Computed values

Q: What does r²SCAN-L give for a neutral Nb-on-W antisite in NbWS3Te (space group Pm) (36-atom cell, from the pure elements) (remark: doubtful: it includes the strain energy of another functional's geometry)?
A: The formation enthalpy is -0.94 eV.

Task: estimate the HSE result for a neutral Li vacancy defect (Vac$_{Li}$) in lithium strontium orthosilicate (Li$_2$SrSiO$_4$) (space group #121) (supercell of 32 atoms).
Answer: theoretical largest energy gap near the Fermi level 6.483 eV, theoretical HOMO-LUMO gap 0.160 eV, total magnetic moment per cell 1 μB and largest local magnetic moment (spin contribution) 0.142 μB

Task: estimate the LAK result for PtPdGe2 (space group Pmn21).
Answer: density of electronic states g(E) within roughly 0.4 eV on either side of the Fermi level 0.260 states/eV per atom

Q: What does HSE12s give for the (100) facet of Cs$_3$TaO$_4$ (space group #121) (thickness t = 15.3 Å)?
A: The electron affinity (EA) is 1.62 eV.